Simulation summary

InCrF6 in No. 148 / DFT (PBEsol) / c44: 49.98 GPa / largest atomic spin magnetic moment: 2.791 Bohr magnetons / magnetocrystalline anisotropy energy (positive for an easy axis): -0.004 meV per atom / E_MCA/V (easy axis positive): -0.043 MJ/m³ / orbital part of the moment on the most strongly magnetic element: -0.040 Bohr magnetons / νH: 0.122
Hg3MgS2Se2 in No. 160 / SevenNet-l3i5 (machine-learned potential) / c44: 12.36 GPa / νH: 0.357 / longitudinal sound velocity vl (polycrystalline): 3.184 km s⁻¹ / aggregate shear-wave velocity VS: 1.501 km s⁻¹ / ΘD (elastic): 165.7 K
Ga2ZnBaGe in No. 119 / PET-MAD-S 1.6 (machine-learned potential) / c44: 38.89 GPa / νH: 0.273 / longitudinal sound velocity vl (polycrystalline): 3.791 km s⁻¹ / aggregate shear-wave velocity VS: 2.120 km s⁻¹ / ΘD (elastic): 250.7 K
Ni4Pt4Ta in No. 139 / EAM (force field) / c44: 84.51 GPa / νH: 0.366 / longitudinal sound velocity vl (polycrystalline): 4.239 km s⁻¹ / aggregate shear-wave velocity VS: 1.947 km s⁻¹ / ΘD (elastic): 275.6 K
NbVO5 in P4/nmm / PET-MAD-S 1.6 (machine-learned potential) / c44: 41.62 GPa / νH: 0.252 / longitudinal sound velocity vl (polycrystalline): 5.868 km s⁻¹ / aggregate shear-wave velocity VS: 3.377 km s⁻¹ / ΘD (elastic): 468.5 K
Mg3WO6 in R3 / MACE-MPA-0 (machine-learned potential) / c44: 65.45 GPa / νH: 0.276 / longitudinal sound velocity vl (polycrystalline): 6.713 km s⁻¹ / aggregate shear-wave velocity VS: 3.732 km s⁻¹ / ΘD (elastic): 555.2 K
Ti2Nb3Cu5 in P4/mmm / PET-OMat-S (machine-learned potential) / c44: 80.11 GPa / νH: 0.381
Ni2RuTi2Si5 in No. 123 / PET-OMat-S (machine-learned potential) / c44: 47.00 GPa / νH: 0.421 / longitudinal sound velocity vl (polycrystalline): 5.845 km s⁻¹ / aggregate shear-wave velocity VS: 2.158 km s⁻¹ / ΘD (elastic): 310.4 K
Ni5Ru4 in No. 139, on the lattice of Ru4Ir5 / SevenNet-l3i5 (machine-learned potential) / c44: 48.77 GPa / νH: 0.325 / longitudinal sound velocity vl (polycrystalline): 4.006 km s⁻¹ / aggregate shear-wave velocity VS: 2.041 km s⁻¹ / ΘD (elastic): 280.9 K
Al3Ru2Nb in No. 123 / PET-OMat-S (machine-learned potential) / c44: 108.1 GPa / νH: 0.267 / longitudinal sound velocity vl (polycrystalline): 6.505 km s⁻¹ / aggregate shear-wave velocity VS: 3.670 km s⁻¹ / ΘD (elastic): 496.0 K
YbBi2O4I in P4/mmm / DFT (PBEsol) / c44: 22.03 GPa / νH: 0.270 / longitudinal sound velocity vl (polycrystalline): 3.275 km s⁻¹ / aggregate shear-wave velocity VS: 1.838 km s⁻¹ / ΘD (elastic): 233.3 K
SnGeSi10 in No. 156 / GFN1-xTB (tight binding) / c44: 32.56 GPa / νH: 0.298 / empirically estimated Vickers hardness: 5.583 GPa / longitudinal sound velocity vl (polycrystalline): 6.702 km s⁻¹ / aggregate shear-wave velocity VS: 3.595 km s⁻¹ / ΘD (elastic): 421.3 K
Mg2SiTe4 in I-42m / SevenNet-l3i5+D3(BJ) (machine-learned potential) / c44: 17.96 GPa / νH: 0.343 / longitudinal sound velocity vl (polycrystalline): 3.047 km s⁻¹ / aggregate shear-wave velocity VS: 1.490 km s⁻¹ / ΘD (elastic): 155.4 K
Ga2CoMgCa in No. 123 / PET-OMat-S (machine-learned potential) / c44: 6.23 GPa / νH: 0.324
Ag3Au2 in No. 166 / SevenNet-l3i5 (machine-learned potential) / c44: 17.38 GPa / νH: 0.420 / longitudinal sound velocity vl (polycrystalline): 3.248 km s⁻¹ / aggregate shear-wave velocity VS: 1.204 km s⁻¹ / ΘD (elastic): 155.2 K
Sr4CaS5 in I4/mmm / PET-OMat-S (machine-learned potential) / c44: 27.19 GPa / νH: 0.229 / longitudinal sound velocity vl (polycrystalline): 5.280 km s⁻¹ / aggregate shear-wave velocity VS: 3.130 km s⁻¹ / ΘD (elastic): 343.9 K